DFT results

Compound & Symmetry & System & Functional & Result & lab value \\
\hline
low quartz (SiO2) & - & - & DFT-r2SCAN & E_f -3.06 eV atom⁻¹ & formation enthalpy -910.94 kJ/mol, or -3.1471 eV/atom (alpha quartz) \\
CaOsF6 & R-3m & - & DFT-HSE06 & lowest Γ-point phonon frequency excluding acoustic modes (imaginary reported as negative) -525.8 cm^-1 & - \\
Nb3AlN2 & P6_3/mmc & -2% biaxial strain in the (0001) plane & DFT-HSE06 & calculated electronic band gap 0.00 eV & - \\
Ca2ZnO3 & P-3m1 & - & sX-LDA & calculated electronic band gap 5.05 eV & - \\
La4GeZrO10 & Amm2 & - & DFT-r2SCAN & strong optical absorption onset E_onset at 10 μm⁻¹ 4.814 eV; R(589 nm) 11.68 %; RI at 589 nm 2.039; absorption index k at 589 nm 0.000; RI at 193 nm 2.436; absorption index k at 193 nm 0.979 & - \\
MgAg2SiTe4 & I-42m & - & DFT-HSE06 & calculated electronic band gap 1.43 eV & - \\
In4Al3As6Sb & R3m & - & DFT-r2SCAN & E_f -0.42 eV atom⁻¹ & - \\
WHfTe4 & Cm & - & HSE03 & calculated electronic band gap 0.00 eV & - \\